crystal; symmetry; case; functional; remark; result
trirutile nickel tantalate; -; vanadium dopant on a Ni site, 1/4 substitution; AM05; doubtful: the moment doesn't fit the electron count, so bands are partly filled on this k-mesh; "net spin magnetic moment per cell 7.903 μB; maximum local spin moment 2.108 μB"
monoclinic NbV3As4Te4; C2, #5; -; PBEsol; -; magnetic moment per atom 0.2 μB per atom